Compound, System, Theory, Remark, Result
InGaZnO4 in a low-density amorphous state at 4.75 g/cm³, "O atom (bonded to 3 Ga at 1.85 to 1.93 Å), defect-free quenched configuration #2", LAK on r2SCAN geometries, such values missed their lab check; a learned potential made the glass, C_Q (e²qQ/h) of ¹⁷O 4.94 MHz
amorphous indium gallium zinc oxide with an atomic ratio of In:Ga:Zn = 3:1:2, "O atom (bonded to 3 Ga; 3.58 Å from the defect) at an O vacancy holding one H (charge -1; as H on metal; the missing O was bonded to 2 In and 2 Zn; nearest metals In at 1.3 Å, In at 1.7 Å, In at 2.8 Å, Zn at 3.8 Å and Ga at 3.8 Å)", DFT-r2SCAN, "such values missed their lab check; a learned potential made the glass; metals trap two of the electrons, and in HSE06 such forms are almost never as stable as charge +1", C_Q (e²qQ/h) of ¹⁷O 5.89 MHz; quadrupolar asymmetry 0.21
amorphous In-Ga-Zn oxide (In:Ga:Zn = 1:1:2), "O atom (bonded to 2 Ga and 1 Zn; 3.23 Å from the defect) at interstitial H (charge +1; as a hydroxyl; nearest metals Ga at 2.5 Å, Zn at 2.6 Å, Zn at 2.6 Å, Ga at 2.7 Å and In at 2.7 Å)", DFT-r2SCAN, such values missed their lab check; a learned potential made the glass, C_Q (e²qQ/h) of ¹⁷O 4.69 MHz; quadrupolar asymmetry 0.56
amorphous oxide of In and Ga in the atomic ratio 1:1, "O atom (bonded to 2 Ga; to 1 In and 2 Ga without the defect; 1.80 Å from the defect) at interstitial H (charge -1; as a hydroxyl; nearest metals Ga at 2.5 Å, In at 2.7 Å, Ga at 2.8 Å, In at 3.1 Å and Ga at 3.3 Å)", DFT-r2SCAN, "such values missed their lab check; a learned potential made the glass; it may ionize in a larger cell; metals trap two of the electrons, and in HSE06 such forms are almost never as stable as charge +1; includes a lasting rearrangement of the glass", C_Q (e²qQ/h) of ¹⁷O 4.41 MHz; quadrupolar asymmetry 0.75
Ga2O3 in the amorphous state, "O atom (bonded to 3 Ga; 3.02 Å from the defect) at interstitial H (charge -1; as H on metal; nearest metals Ga at 1.6 Å, Ga at 2.0 Å, Ga at 2.7 Å, Ga at 2.8 Å and Ga at 3.2 Å)", DFT-r2SCAN, such values missed their lab check; a learned potential made the glass; usually not the lowest form at this charge, C_Q (e²qQ/h) of ¹⁷O 4.26 MHz; quadrupolar asymmetry 0.62
amorphous In-Zn oxide (In:Zn = 1:3), "O atom (bonded to 4 Zn; 2.72 Å from the defect) at interstitial H (charge -1; as H on metal; nearest metals Zn at 1.7 Å, Zn at 1.7 Å, Zn at 2.6 Å, Zn at 2.6 Å and Zn at 2.7 Å)", DFT-r2SCAN, "such values missed their lab check; a learned potential made the glass; usually not the lowest form at this charge; the sign means little, as η is near 1", C_Q (e²qQ/h) of ¹⁷O -2.33 MHz; quadrupolar asymmetry 0.96
amorphous In-Zn oxide (In:Zn = 1:5), "O atom (bonded to 2 In and 2 Zn at 2.06 to 2.11 Å), defect-free, quenched sample 1", DFT-r2SCAN, such values missed their lab check; a learned potential made the glass, C_Q (e²qQ/h) of ¹⁷O -2.31 MHz; quadrupolar asymmetry 0.46
amorphous In-Ga-Zn oxide (In:Ga:Zn = 1:3:2), "O atom (of a hydroxyl; neighbours Ga at 1.88 Å (which has 4 O), Zn at 1.97 Å (4 O), Zn at 2.39 Å (5 O); H at 0.981 Å; 0.98 Å from the defect) at interstitial H (charge +1; as a hydroxyl; nearest metals Ga at 2.3 Å, Zn at 2.4 Å, Zn at 2.7 Å, Zn at 2.7 Å and Ga at 3.2 Å)", HSE06 on r2SCAN geometries, "such values missed their lab check; a learned potential made the glass; the sign means little, as η is near 1", C_Q (e²qQ/h) of ¹⁷O 5.53 MHz; quadrupolar asymmetry 0.96
amorphous In-Ga oxide (In:Ga = 3:1), "O atom (neighbours Ga at 1.86 Å (which has 4 O), In at 2.07 Å (5 O), In at 2.08 Å (5 O); 3.33 Å from the defect) at an O vacancy holding one H (charge +1; as H on metal; the missing O was bonded to 3 In and 1 Ga; nearest metals In at 2.1 Å, In at 2.4 Å, In at 2.5 Å, Ga at 3.2 Å and Ga at 3.4 Å)", DFT-r2SCAN, such values missed their lab check; a learned potential made the glass; includes a lasting rearrangement of the glass, C_Q (e²qQ/h) of ¹⁷O 3.70 MHz; quadrupolar asymmetry 0.53
amorphous oxide of In and Ga in the atomic ratio 1:2, "O atom (bonded to 2 In and 1 Ga; 3.67 Å from the defect) at interstitial H (charge -1; as a hydroxyl; nearest metals Ga at 2.5 Å, In at 2.6 Å, Ga at 2.6 Å, In at 2.8 Å and Ga at 2.9 Å)", LAK on r2SCAN geometries, "such values missed their lab check; a learned potential made the glass; metals trap two of the electrons, and in HSE06 such forms are almost never as stable as charge +1; includes a lasting rearrangement of the glass", C_Q (e²qQ/h) of ¹⁷O 4.39 MHz
amorphous indium gallium zinc oxide with an atomic ratio of In:Ga:Zn = 2:1:1, "O atom (bonded to 2 In and 1 Ga; 3.89 Å from the defect) at interstitial H (charge -1; as a hydroxyl; nearest metals In at 2.5 Å, In at 2.7 Å, Zn at 2.8 Å, Zn at 2.8 Å and In at 2.9 Å)", LAK on r2SCAN geometries, "such values missed their lab check; a learned potential made the glass; the structure isn't a minimum in HSE06; metals trap two of the electrons, and in HSE06 such forms are almost never as stable as charge +1; includes a lasting rearrangement of the glass", C_Q (e²qQ/h) of ¹⁷O 4.99 MHz